Calculations on Hf3AlC2 [C2/m] with r2SCAN yield a net magnetic moment of 0.00 μB per atom.

Calculations on CaBe₂N₂ [P4/mbm, tetragonal] with r2SCAN yield a net magnetic moment of 0.00 μB per atom.

Calculations on Mg₂Ti₇O₁₅ [P2₁/m, monoclinic] with r2SCAN yield a net magnetic moment of 0.08 μB per atom.

Calculations on NiRhPb3 [Pnma] with r2SCAN yield a net magnetic moment of 0.00 μB per atom.

With r2SCAN, we obtain for Co₄SiSb₂ [P6₃/mmc, hexagonal] a net magnetic moment of 0.00 μB per atom.

With r2SCAN, we obtain for CoIr₂ [P3̄m1, trigonal] a net magnetic moment of 0.00 μB per atom.

With r²SCAN+rVV10, we obtain for B₃AsP₂ [Cmc2₁, orthorhombic] a net magnetic moment of 0.00 μB per atom.

With r2SCAN, we obtain for double perovskite Ba₂InTaO₆ a net magnetic moment of 0.00 μB per atom.

With r²SCAN+rVV10, we obtain for HgAl₂SnSe₂S₄ [P4̄, tetragonal] a net magnetic moment of 0.00 μB per atom.

With r²SCAN+rVV10, we obtain for AgAlSeS [P1, triclinic] a net magnetic moment of 0.00 μB per atom.

With PBEsol, we obtain for Y2BiTaO7 [C2221] a net magnetic moment of 0.00 μB per atom.

With r2SCAN, we obtain for Li₆PbCd₂O₆ [R3̄, rhombohedral] a net magnetic moment of 0.00 μB per atom.

With r2SCAN, we obtain for BiZr₃₁O₆₄ [Amm2, orthorhombic] a net magnetic moment of 0.00 μB per atom.

Calculations on Li₂MgSnSe₄ [P2₁2₁2₁, orthorhombic] with r²SCAN+rVV10 yield a net magnetic moment of 0.00 μB per atom.

Calculations on Pt₂Cu [Pnma, orthorhombic] with r²SCAN+rVV10 yield a net magnetic moment of 0.00 μB per atom.

Calculations on Li₃Sb(OH)₆F₂ [C2/m, monoclinic] with r²SCAN+rVV10 yield a net magnetic moment of 0.00 μB per atom.

Calculations on spinel MgRh₂O₄ with r2SCAN yield a net magnetic moment of 0.00 μB per atom.

With r²SCAN+rVV10, we obtain for MgHgO₂ [R3̄m, rhombohedral] a net magnetic moment of 0.00 μB per atom.

With r2SCAN, we obtain for Lu₃BiS₆ [Ia3̄, cubic] a net magnetic moment of 0.00 μB per atom.

With r²SCAN+rVV10, we obtain for K₂Zn₁₃Se₁₄ [P4̄m2, tetragonal] a net magnetic moment of 0.00 μB per atom.

With r²SCAN+U, we obtain for NaSr8Cu3(AsO4)7(SO4) [P1] (remark: the magnetic order is undecided) a net magnetic moment of 0.02 μB per atom.

Calculations on Y₂MoO₆ [P2/c, monoclinic] with r²SCAN+U yield a net magnetic moment of 0.00 μB per atom.

With r2SCAN, we obtain for TcAl2 [I4/mmm] a net magnetic moment of 0.27 μB per atom.

With r²SCAN+rVV10, we obtain for NaHoSnGeTe₄ [P2/m, monoclinic] (remark: 4f moments left out) a net magnetic moment of 0.00 μB per atom.